formula  system  theory  remark  result
gaseous In(allyl)  name: (allyl)indium  G0W0@ωB97X-D3(BJ)//ωB97X-D3(BJ)  a structure keeps a stray imaginary mode  IE of occupied level 1, numbered from the top with degenerate levels merged 7.5 eV
gaseous SeS  name: selenium monosulfide  G0W0@ωB97X-D3(BJ)//ωB97X-D3(BJ)  not checked against measurements  IE of occupied level 1, numbered from the top with degenerate levels merged 9.3 eV; IE of occupied level 2, numbered from the top with degenerate levels merged 11.0 eV; IE of occupied level 3, numbered from the top with degenerate levels merged 12.5 eV; IE of occupied level 4, numbered from the top with degenerate levels merged 12.6 eV; IE of occupied level 5, numbered from the top with degenerate levels merged 13.3 eV; IE of occupied level 6, numbered from the top with degenerate levels merged 18.4 eV
gaseous SrMe  name: methylstrontium  G0W0@ωB97X-D3(BJ)//ωB97X-D3(BJ)  not checked against measurements  IE of occupied level 1, numbered from the top with degenerate levels merged 5.4 eV; IE of occupied level 2, numbered from the top with degenerate levels merged 7.6 eV; IE of occupied level 3, numbered from the top with degenerate levels merged 7.9 eV; IE of occupied level 4, numbered from the top with degenerate levels merged 12.0 eV; IE of occupied level 5, numbered from the top with degenerate levels merged 19.9 eV
gaseous VCl3(OSiMe3)  name: trichloro(trimethylsiloxo)vanadium  G0W0@ωB97X-D3(BJ)//ωB97X-D3(BJ)  not checked against measurements  IE of occupied level 1, numbered from the top with degenerate levels merged 9.3 eV; IE of occupied level 2, numbered from the top with degenerate levels merged 11.1 eV; IE of occupied level 3, numbered from the top with degenerate levels merged 11.2 eV; IE of occupied level 4, numbered from the top with degenerate levels merged 11.3 eV; IE of occupied level 5, numbered from the top with degenerate levels merged 11.7 eV; IE of occupied level 6, numbered from the top with degenerate levels merged 12.4 eV
gaseous Te(OMe)2  name: dimethoxotellurium  G0W0@ωB97X-D3(BJ)//ωB97X-D3(BJ)  -  IE of occupied level 1, numbered from the top with degenerate levels merged 8.1 eV
gaseous Zr(MeCp)2  name: bis(methylcyclopentadienyl)zirconium  G0W0@ωB97X-D3(BJ)//ωB97X-D3(BJ)  not checked against measurements  IE of occupied level 1, numbered from the top with degenerate levels merged 5.1 eV; IE of occupied level 2, numbered from the top with degenerate levels merged 5.1 eV; IE of occupied level 3, numbered from the top with degenerate levels merged 8.1 eV; IE of occupied level 4, numbered from the top with degenerate levels merged 8.3 eV; IE of occupied level 5, numbered from the top with degenerate levels merged 8.6 eV; IE of occupied level 6, numbered from the top with degenerate levels merged 8.8 eV
gaseous Ta(NMe2)2  name: bis(dimethylamido)tantalum  G0W0@ωB97X-D3(BJ)//ωB97X-D3(BJ)  not checked against measurements  IE of occupied level 1, numbered from the top with degenerate levels merged 5.7 eV; IE of occupied level 2, numbered from the top with degenerate levels merged 6.0 eV; IE of occupied level 3, numbered from the top with degenerate levels merged 6.4 eV; IE of occupied level 4, numbered from the top with degenerate levels merged 8.5 eV; IE of occupied level 5, numbered from the top with degenerate levels merged 9.2 eV; IE of occupied level 6, numbered from the top with degenerate levels merged 11.5 eV
gaseous TeOF2  name: difluorooxotellurium  G0W0@ωB97X-D3(BJ)//ωB97X-D3(BJ)  -  IE of occupied level 1, numbered from the top with degenerate levels merged 11.6 eV